Simulation summary

We ran ωB97M(2)//PBE0-D3(BJ) on the gas-phase reaction VI2 → VI + I and found that its DH_298 (bond dissociation enthalpy) is 329.0 kJ/mol. We ran PBE0-D3(BJ) on the gas-phase reaction SbMe2(OMe) → SbMe2 + OMe (remark: not checked against measurements) and found that its DH_298 (bond dissociation enthalpy) is 271.6 kJ/mol and its reaction entropy change at 298 K, 1 bar is 156 J/(mol K). When the gas-phase reaction TiCl4(NCMe) → TiCl4 + MeCN (NCMe: acetonitrile) is calculated with ωB97M(2)//PBE0-D3(BJ) (remark: not checked against measurements), the DH_298 (bond dissociation enthalpy) is 34.1 kJ/mol. We ran r2SCAN-D4//PBE0-D3(BJ) on the gas-phase reaction Zr(NMe2)(OMe)3 → Zr(OMe)3 + NMe2 (remark: not checked against measurements) and found that its DH_298 (bond dissociation enthalpy) is 328.5 kJ/mol. When the gas-phase reaction SiMe3(NEt2) → SiMe2(NEt2) + Me is calculated with CCSD(T)//PBE0-D3(BJ), the DH_298 (bond dissociation enthalpy) is 376.1 kJ/mol. When the gas-phase reaction ZrPhCl3 → ZrCl3 + Ph is calculated with ωB97M-V//PBE0-D3(BJ) in PySCF (remark: not checked against measurements), the DH_298 (bond dissociation enthalpy) is 331.5 kJ/mol. When the gas-phase reaction P(OH)2 → P(OH) + OH is calculated with CCSD(T)//PBE0-D3(BJ) (remark: not checked against measurements), the DH_298 (bond dissociation enthalpy) is 391.5 kJ/mol. We ran CCSD(T)//PBE0-D3(BJ) on the gas-phase reaction BiCl2(OEt) → BiCl2 + OEt (remark: not checked against measurements) and found that its DH_298 (bond dissociation enthalpy) is 263.2 kJ/mol.